Simulation summary

hafnium zirconium oxide (HfZrO4) in Pc, complex formed by a substitutional gallium impurity at the hafnium site and a substitutional tantalum impurity at the hafnium site, polar orthorhombic phase, Hf and Zr in alternate (001) planes, charge -1, spin 1/2, about C1 symmetry, nucleus: Ga with 6 O at 1.94 to 2.24 Å, part of the defect, 3.69 Å from the atom with the most spin
functional: PBEsol on HSE06 geometries
remark: the isotropic part lacks core polarization
isotropic ⁶⁹Ga hyperfine coupling a: 40.1 MHz
axial ⁶⁹Ga hyperfine coupling b (A∥ = a + 2b): 0.43 MHz

a Si vacancy near the interface of pseudomorphic Ge on Si(001), 3.4 Å into the Si from interface 1, at a site bonded to 4 Si
functional: TASK
remark: one site in one model; one charge is only metastable; a nearby site is lower; a lower state of another sort isn't counted; the defect moves or rebonds away from this site; the same calculation in HSE06 missed its lab check
transition level above valence band of Ge (0/-1): -0.31 eV
transition level above valence band of Ge (-1/-2): -0.25 eV

diamond cubic Si in Fd-3m, S on Si's site next to interstitial O, net spin 0 μB at charge +2 and 1 μB at charge +1
functional: HISS + one-dimensional multiphonon theory with HSE06 coupling
remark: such values missed their lab check badly, and real capture can be far faster
direct multiphonon capture cross-section at 300 K (hole capture at charge +1): 3.9e-20 cm²

single Cr atom on a free-standing 1H-MoS2 sheet one layer thick, with one S vacancy on its upper face, stretched 2% biaxially
functional: rev-vdW-DF2 on r2SCAN+rVV10 geometries
remark: the same calculation in r2SCAN+rVV10 missed its lab check; the top is a crossing of two electronic states
energy relative to the free atom (at the transition state for passing through): -0.11 eV
energy relative to an adatom on the pristine sheet (at the transition state for passing through): 1.34 eV

amorphous HfO2 with 6.7 F per nm², surface F atom (bonded to Hf, and to Al of the adsorbate; 2.2 Å below the adsorbate-free surface's top heavy atom) beside intact adsorbed AlCl3, coverage 0.84 per nm²
functional: PBEsol ΔSCF on r2SCAN+rVV10 geometries
remark: its lab check passed, but had no case like this; one small patch, and a learned potential made the glass; the surface is metastable, as it has a lower form
core-level F 1s binding energy (from the vacuum level of the adsorbate-free surface, calibrated to one measured line): 692.32 eV

SrF2 in Fm-3m, fluorite-type structure, in tension along [111], other stresses relaxed
functional: HSE06 on r2SCAN geometries
remark: on a coarse k-mesh that may miss the band edges
band gap (at r2SCAN's highest stress): 8.69 eV

non-crystalline Ga-Zn oxide of metal composition Ga:Zn = 2:1, O atom (neighbours Ga at 1.85 Å (which has 5 O), Zn at 1.88 Å (4 O), Zn at 1.95 Å (4 O)), quenched structure 7, no defects, broadening of 1 eV, energy axis shifted so the ZnO peak matches experiment
functional: LAK with a full core hole on r2SCAN geometries
remark: such values missed their lab check; a learned potential made the glass
onset of the O K-edge absorption (where the cross-section reaches 0.25 Mb): 532.13 eV
centroid of the O K-edge absorption (over 528 to 548 eV): 538.55 eV
peak energy of the O K-edge absorption (1st of 4 peaks): 534.7 eV
peak energy of the O K-edge absorption (2nd of 4 peaks): 537.0 eV
peak energy of the O K-edge absorption (3rd of 4 peaks): 541.2 eV
peak energy of the O K-edge absorption (4th of 4 peaks): 545.2 eV

amorphous In-Ga oxide (In:Ga = 2:1), 11 non-hydroxyl O atoms (those within 4 Å of the defect) at interstitial H (charge -1; as a hydroxyl; nearest metals Ga at 2.5 Å, In at 2.5 Å, In at 2.9 Å, In at 2.9 Å and Ga at 2.9 Å)
functional: DFT-r2SCAN
remark: not checked against measurements; a learned potential made the glass; metals trap two of the electrons, and in HSE06 such forms are almost never as stable as charge +1; includes a lasting rearrangement of the glass; without the cell's charged background, about 0.2 eV higher per unit of positive charge
mean initial-state O 1s binding-energy shift (relative to the same atoms without the defect): -0.01 eV

an extra Ag atom in amorphous ZrSiO4, mean over cells' lowest sites
functional: DD-PBE0 on r2SCAN geometries
remark: not checked against measurements; a learned potential made the glass
transition level above valence band (+2/+1): 1.06 eV

α-Al2O3 in R-3c, F on O's site next to Zn on Al's site, charge +1, spin 1/2, about C1 symmetry, nucleus: Zn with 4 O at 1.88 to 2.17 Å, part of the defect, 2.4 Å from the atom with the most spin
functional: r2SCAN on HSE06 geometries
quadrupole coupling eQVzz/h of ⁶⁷Zn: 35.4 MHz
net spin on the atom (in its Voronoi cell): 0.049 electrons

amorphous In-Zn oxide (In:Zn = 1:1), In atom (neighbours O at 2.12, 2.17, 2.19, 2.20, 2.22 and 2.36 Å; nearest metal Zn at 3.02 Å), defect-free, quenched sample 6
functional: HSE06 ΔSCF on r2SCAN geometries
remark: not checked against measurements; a learned potential made the glass
core-level In 3d binding-energy shift (relative to its element's mean in the defect-free film): -0.07 eV

rearranged form of bare C54-TiSi2(001), after adsorbing 3.8 N per nm², removal of one surface atom as Ti(g), surface unit cell of 1.57 nm²
functional: r2SCAN+rVV10
remark: not checked against measurements; a rebuilt layer, which a real surface needn't reach; an upper bound
removal energy (at the easiest site found, with any ligands taken from the surface): 7.73 eV

SiHCl2 adsorbed on Co/Si-terminated CoSi(100) precovered with 2.6 acac per nm², 1.56 nm² cell, acac: acetylacetonate
functional: r2SCAN+rVV10//rev-vdW-DF2
remark: the same calculation in rev-vdW-DF2 missed its lab check on clean surfaces; the slab's lower magnetic state isn't used; the clean surface's cell may differ in width
change in adsorption energy from the clean surface (positive if weaker): 0.66 eV

F dopant at the O site of amorphous Ga-Zn-O with cation ratio Ga:Zn = 1:5, 4-fold O site, pre-defect Zn–O distances 1.93/1.95/1.95/2.02 Å
functional: HSE06 (relaxed in HSE06)
remark: a learned potential made the glass; not checked against measurements; one site in one model
reaction energy of filling the O vacancy (negative if favourable) (from ½F2, charge +2 when empty and +1 when filled, Fermi level at the conduction band minimum): -5.56 eV

α-cristobalite SiO2(101) surface with 4.9 single silanol groups/nm², reaction O-AlMeCl* + N2H4 → O-AlCl(NHNH2)* + CH4 (co-reactant's ligand exchange; following O-H* + AlMe2Cl → O-AlMeCl* + CH4; the grafted Al is bonded to one O and one OH of the surface), 1.63 nm² surface cell
functional: RPBE//r2SCAN+rVV10
remark: not checked against measurements
reaction energy (from the separated reactants to the separated products): -0.66 eV
reaction energy (from the separated reactants to the separated products, at the best site found): -0.98 eV
reaction energy (from the separated reactants to the adsorbed products, before desorption): -0.57 eV
desorption energy of the gaseous product: -0.09 eV

As vacancy near the HfO2/In-terminated InAs(001) interface, 8.1 Å deep in InAs, measured from interface 1 (upper cation-terminated (001) face of InAs against HfO2), 4 In neighbours
functional: DFT-HSE06
remark: one site in one model; one charge is only metastable; this method missed its lab check; includes rebonding
mass-weighted displacement ΔQ between the charge states (+1/-1): 22.8 amu^½ Å

F-decorated V_O near the interface between amorphous Al2O3 and the (-201) face of β-Ga2O3, z = 3.1 Å into amorphous Al2O3, with z = 0 at interface 1
functional: DFT-HSE06
remark: one site in one model
net spin moment (charge state +1): 0.00 μB
length of the F atom's shortest bond, to Al (charge state +1): 1.845 Å
intrinsic atomic orbital (IAO) charge of the F atom (charge state +1): -0.51 e

non-crystalline Ga-Zn oxide of metal composition Ga:Zn = 1:2, O atom (neighbours Ga at 1.87 Å (which has 4 O), Zn at 1.96 Å (4 O), Zn at 2.03 Å (4 O), Zn at 2.12 Å (4 O); 2.69 Å from the defect) at an O vacancy (charge +2; the missing O was bonded to 1 Ga and 2 Zn; nearest metals Zn at 2.3 Å, Zn at 2.6 Å, Ga at 2.9 Å, Zn at 3.1 Å and Zn at 3.1 Å)
functional: DFT-r2SCAN
remark: not checked against measurements; a learned potential made the glass; without the cell's charged background, about 0.2 eV higher per unit of positive charge; with the core hole its sign may differ
initial-state O 1s binding-energy shift (relative to its element's mean in the defect-free film): 0.73 eV
initial-state O 1s binding-energy shift (relative to the same atom without the defect): 0.44 eV

aqueous cleavage of the Ga-O bond of Ga(OH)2(H2O)-OIn(OH)2(H2O) (a cluster model of an oxide of In, Ga, Zn or Sn, such as IGZO or ITO) by H2O2 (keeping its O-O bond), 3 additional explicit water molecules, 1 M etchant, pathway in which the metal first binds the incoming group
functional: LC-ωPBE-D3(BJ)/SMD//B3LYP-D4
remark: this method missed its lab check; the metal has fewer neighbors than in many solids, so may react far more easily than its film; the metal may hold too few waters; ωB97M-V's barriers on metals are below measured ones; forms with a further bridge, which can be much lower, were left out
Gibbs energy barrier at 25 °C (largest rise from the reactants or any minimum reached first): 42.7 kJ/mol
log10 of the Eyring rate per bond in s⁻¹ (25 °C, 1 mol/L of etchant): 5.3

wurtzite GaN in P63mc, Cd on Ga's site next to Zn on Ga's site, net spin 1 μB at charge -1 and 0 μB at charge -2, in a metastable form at charge -2
functional: DFT-HSE06
remark: the pair isn't bound at some charges; such values missed their lab check
relaxation energy (charge -1, from the geometry of charge -2): 0.37 eV
Huang Rhys factor (charge -1, from the geometry of charge -2): 8.4
effective phonon energy (charge -1, along the -1/-2 configuration coordinate): 34 meV
relaxation energy (charge -2, from the geometry of charge -1): 0.44 eV
Huang Rhys factor (charge -2, from the geometry of charge -1): 9.3
effective phonon energy (charge -2, along the -1/-2 configuration coordinate): 39 meV

gallium occupying an arsenic lattice site near the interface of Al2O3 on As-terminated GaAs(001), 9.4 Å into the GaAs from interface 2, the lower As-terminated (001) face of GaAs against Al2O3, at a site bonded to 4 Ga
functional: DFT-r2SCAN
remark: one site in one model; shallow levels aren't counted
stable charge with the Fermi level at the VBM of GaAs: 0.00 e
stable charge with the Fermi level at the CBM of GaAs: -2 e

P-doped Si3Ge (P-4m2, 1.04% of Si sites substituted, 3.8×10²⁰ cm⁻³), ordered alloy, neutral dopant array, 4 Si nearest neighbours, unrelaxed cell (undoped r2SCAN lattice), site symmetry -42m, SOC off
functional: DFT-r2SCAN
remark: not checked against measurements; another form is close in energy, and other methods may prefer it
number of free electrons per dopant: 1

Al(acac)(CH3) adsorbed on Al/Cu-terminated η2-CuAl(001) (axes b < c < a), acac: acetylacetonate
functional: rev-vdW-DF2
shortest bond from adsorbate Al to surface Cu: 2.40 Å
shortest bond from adsorbate Al to surface Al: 2.86 Å
shortest bond from adsorbate O to surface Al: 1.88 Å
shortest bond from adsorbate C to surface Al: 2.11 Å
Al-C bond length within the adsorbate: 1.96 Å
longest C-C bond length within the adsorbate: 1.52 Å

amorphous In-Ga-Zn-O (In:Ga:Zn = 1:2:1), O atom (neighbours Ga at 1.84 Å (which has 4 O), In at 2.02 Å (4 O), In at 2.32 Å (6 O)), quenched structure 6, no defects, broadening of 1 eV, energy axis shifted so the ZnO peak matches experiment
functional: r2SCAN with half a core hole
remark: such values missed their lab check; a learned potential made the glass
onset of the O K-edge absorption (where the cross-section reaches 0.25 Mb): 531.57 eV
centroid of the O K-edge absorption (over 528 to 548 eV): 538.70 eV
peak energy of the O K-edge absorption (1st of 5 peaks): 533.2 eV
peak energy of the O K-edge absorption (2nd of 5 peaks): 535.2 eV
peak energy of the O K-edge absorption (3rd of 5 peaks): 537.5 eV
peak energy of the O K-edge absorption (4th of 5 peaks): 541.0 eV